First-principles data

[GGA-PBEsol] ordered Al0.25In0.5Ga0.25As0.5P0.5 [Pmm2]: theoretical density = 4.655 g/cm3, mean nearest-neighbor separation = 2.450 angstrom, unit-cell parameter a = 4.085 angstrom, b-axis length = 8.117 angstrom, c = 5.789 angstrom, mean bond length between the P site and its 4 nearest neighbours = 2.471 angstrom
[PBE+D3(BJ)] WSSe [P-3m1], P-3m1 order with 14% unlike pairs: theoretical density = 8.773 g/cm3, mean nearest-neighbor separation = 2.452 angstrom, unit-cell parameter a = 3.216 angstrom, c = 24.93 angstrom
[GGA-PBE] In2CaSbP [P6_3mc]: theoretical density = 4.840 g/cm3, mean nearest-neighbor separation = 2.819 angstrom, unit-cell parameter a = 4.292 angstrom, c = 18.17 angstrom, mean bond length between the Sb site and its 6 nearest neighbours = 3.035 angstrom
[GGA-PBEsol] 2H-AlAgO2: theoretical density = 6.324 g/cm3, mean nearest-neighbor separation = 1.962 angstrom, unit-cell parameter a = 2.882 angstrom, c = 12.18 angstrom, mean bond length between the Ag site and its 2 nearest neighbours = 2.088 angstrom; vs lab value: a = 2.896, c = 12.219 Å (2H, single crystal, X-ray diffraction)
[r2SCAN+D3(BJ)] Bi2Zn3S2Cl8 [C2/m]: theoretical density = 4.505 g/cm3, mean nearest-neighbor separation = 2.535 angstrom, unit-cell parameter a = 12.35 angstrom, b-axis length = 7.204 angstrom, c = 8.984 angstrom, angle β between the conventional lattice vectors a and c = 117.5 degrees
[GGA-PBEsol] Pb7S4Se3 [R3m]: theoretical density = 8.048 g/cm3, mean nearest-neighbor separation = 2.978 angstrom, unit-cell parameter a = 4.230 angstrom, c = 72.52 angstrom
[GGA-PBE] ordered Cd0.5Zn0.5Se [P3m1]: theoretical density = 5.230 g/cm3, mean nearest-neighbor separation = 2.538 angstrom, unit-cell parameter a = 4.207 angstrom, c = 6.954 angstrom, d_min(Cd–any atom) = 2.642 angstrom
[PBE+D3(BJ)] WPtS4 [P2/m]: theoretical density = 7.677 g/cm3, mean nearest-neighbor separation = 2.402 angstrom, unit-cell parameter a = 5.198 angstrom, b-axis length = 3.392 angstrom, c = 6.224 angstrom, angle β between the conventional lattice vectors a and c = 91.69 degrees
[rev-vdW-DF2] 1T-TiSe2: theoretical density = 5.324 g/cm3, mean nearest-neighbor separation = 2.554 angstrom, unit-cell parameter a = 3.520 angstrom, c = 5.981 angstrom, mean bond length between the Ti site and its 6 nearest neighbours = 2.554 angstrom; vs lab value: density 5.26 g/cm³ (hexagonal), a = 3.54, c = 6.007 Å (hexagonal)
[GGA-PBE] CoCu3N [R3m]: theoretical density = 7.529 g/cm3, mean nearest-neighbor separation = 1.795 angstrom, unit-cell parameter a = 5.407 angstrom, c = 6.889 angstrom, first-shell ⟨d⟩ at the Cu site = 1.862 angstrom
[PBE+D3(BJ)] ordered AlTe0.25Se0.5S0.25 [P3m1]: theoretical density = 3.520 g/cm3, mean nearest-neighbor separation = 2.472 angstrom, unit-cell parameter a = 3.771 angstrom, c = 16.30 angstrom, mean bond length between the Al site and its 4 nearest neighbours = 2.498 angstrom
[r²SCAN] MoHfC2 [R-3m]: theoretical density = 11.00 g/cm3, mean nearest-neighbor separation = 2.227 angstrom, unit-cell parameter a = 3.165 angstrom, c = 15.58 angstrom, mean bond length between the Mo site and its 6 nearest neighbours = 2.213 angstrom
[r²SCAN] TaNb4P5 [C2/m]: theoretical density = 7.191 g/cm3, mean nearest-neighbor separation = 2.478 angstrom, unit-cell parameter a = 11.94 angstrom, b-axis length = 3.553 angstrom, c = 8.741 angstrom, angle β between the conventional lattice vectors a and c = 118.2 degrees
[LDA] CaFCl [P4/nmm]: theoretical density = 3.298 g/cm3, mean nearest-neighbor separation = 2.495 angstrom, unit-cell parameter a = 3.788 angstrom, c = 6.634 angstrom, mean bond length between the Ca site and its 4 nearest neighbours = 2.301 angstrom; vs lab value: a = 3.9 Å (PbFCl type)
[r²SCAN] Cd2InAlO5 [P63/mmc]: theoretical density = 6.295 g/cm3, mean nearest-neighbor separation = 2.042 angstrom, unit-cell parameter a = 3.368 angstrom, c = 23.98 angstrom, mean bond length between the Cd site and its 4 nearest neighbours = 2.155 angstrom
[GGA-PBEsol] GePb2C2Sn [Imm2]: theoretical density = 8.164 g/cm3, mean nearest-neighbor separation = 2.298 angstrom, unit-cell parameter a = 3.900 angstrom, b-axis length = 11.68 angstrom, c = 5.622 angstrom, mean bond length between the Pb site and its 3 nearest neighbours = 2.337 angstrom